Computed values

| Crystal | Symmetry | Case | Functional | Remark | Result |
|---|---|---|---|---|---|
| In₃Ga₂AlN₆ | P3m1 | -1.5% [112̄0] uniaxial strain | GFN1-xTB (tight binding) | - | volume 14.9 Å³ per atom |
| VCr₂O₆ | Cmmm | - | GGA-PBE | doubtful: it includes the strain energy of another functional's geometry | energy of formation -2.15 eV per atom |
| TaRuN₂ | P6̄ | P = 1.5 GPa | GGA-PBE | - | calculated band gap 0.00 eV |
| Re₃SnS₄Se₄ | Pmm2 | - | PBE+D3(BJ) | - | volume 19.7 Å³ per atom |
| Co₃Cu | P3̄m1 | -1.5% biaxial strain parallel to (112̄0) | PET-OMat-S (machine-learned potential) | - | volume 10.9 Å³ per atom |
| Ni₂PdIn₃ | Cmmm | P = 3 GPa | r²SCAN | - | longest distance from Pd to its first shell of neighbours 2.729 Å; change in volume -2.422 % |
| Fe₂MnPdNi₄ | Pmmm | - | PET-OMat-S (machine-learned potential) | not the ground state | volume 12.1 Å³ per atom |
| BeCd₂Se₂Te | P3m1 | - | GGA-PBEsol | - | mean electron mass 0.10 electron masses |